Calculated properties

compound, symmetry, case, theory, remark, result
Ag₂CdGeSeTe₃, "Cm, No. 8", -, DFT-PBEsol, -, isotropic shear modulus μ (Hill approximation) 14.62 GPa; Young's modulus E in the Hill approximation 39.81 GPa; isotropic Poisson ratio (VRH) 0.361; polycrystalline P-wave velocity 3.336 km/s; isotropic aggregate V_S 1.555 km/s; θ_D from elastic constants 168.5 K
W2STe3, Pm, "sheet, 1 layer", r²SCAN+rVV10, doubtful, electron work function 5.04 eV
purple gold (Al₂Au), -, "Mo at the Au position, 12.5% Mo", DFT-r2SCAN, -, lattice parameter a 6.024 angstrom; average bond length at the dopant site (8 nearest neighbors) 2.575 angstrom; atomic volume change ΔΩ/Ω_0 0.962 %
NTh, -, "slab cut parallel to the (001) plane, about 13 Å thick, with Zr for the outermost Th", DFT-PBEsol, -, density of electronic states g(E) within roughly 0.2 eV on either side of the Fermi level 0.432 states/eV per atom
AgTiZr, "I4mm, No. 107", -, DFT-r2SCAN, -, density of electronic states g(E) within roughly 0.2 eV on either side of the Fermi level 0.597 states/eV per atom; average Fermi velocity 3.621 10⁵ m/s
RhWO5, Pmma, -, DFT-HSE06, doubtful: it includes the strain energy of another functional's geometry, ΔE_f -1.35 eV/atom
ordered Mg₂.₅Zn₀.₅In, "C2/m, No. 12", "neutral In vacancy defect, 32-atom cell", DFT-HSE06, -, density of electronic states g(E) within roughly 0.4 eV on either side of the Fermi level 0.356 states/eV per atom
ordered In₀.₈₇₅Ga₀.₁₂₅P₀.₇₅As₀.₂₅, "Pm, No. 6", "neutral As vacancy defect (next to 2 Ga and 2 In), 32-atom cell", DFT-HSE06, -, calculated width of the largest electronic gap close to E_F 0.552 eV; calculated E_LUMO − E_HOMO 0.000 eV
ordered ZrTe₀.₅Se₀.₅, "Pmc2₁, No. 26", -, DFT-HSE06, -, calculated E_gap 0.00 eV
Sr2AuZn4Sn3, C222, "Ag substituting for Zn (site 2 of 3), 1 in 12", PET-OMat-S (machine-learned potential), -, ΔE_sub -0.04 eV
OPoSr₂, "P4/nmm, No. 129", "neutral Sr vacancy defect (10-fold site), 32-atom cell", DFT-HSE06, -, calculated E_LUMO − E_HOMO 1.178 eV
I₅In₄Rb, -, "slab cut parallel to the (100) plane, about 11 Å thick ({310} on the underlying cubic axes), with Au for the outermost In", HSEsol, -, EA 3.12 eV